Simulation summary

- ZrB2 [P6/mmm], Sn migration by the vacancy mechanism, on Zr's site, paired with a vacancy of Zr: PBEsol on r2SCAN geometries (remark: not checked against measurements; may not be converged with the cell's size) solute-vacancy binding energy (positive if they attract) 0.52 eV